Calculated properties

With HSE06-D3(BJ)//r2SCAN+rVV10, we obtain for the reaction O-AlEt2* + H2O + H2O → O-AlEt(OH)* + C2H6 + H2O (co-reactant's ligand exchange; following O-H* + AlEt3 → O-AlEt2* + C2H6; the grafted Al is bonded to one O and one OH of the surface) on α-cristobalite SiO2(101) terminated by 4.9 non-geminal single silanol groups per nm² (1.63 nm² surface cell) (remark: not checked against measurements) a co-adsorption energy of both molecules before reaction (negative if bound) of -1.52 eV, a reaction energy (from the separated reactants to the separated products) of -1.84 eV, a reaction energy (from the separated reactants to the adsorbed products, before desorption) of -3.07 eV and a desorption energy of both gaseous products of 1.22 eV.